## Rb(H2SeO3)(HSeO3) (P212121), on the r2SCAN structure
evGW0 results
calculated energy band gap: 7.46 eV
lab value: optical gap 4.84 eV (single crystal, 293 K, optical absorption edge)